Simulation summary

Calculations on NaSrVO$_{4}$ (P2$_{1}$/c, No. 14) with r2SCAN yield an E(VB) − E(VB−1) of 0.03 eV.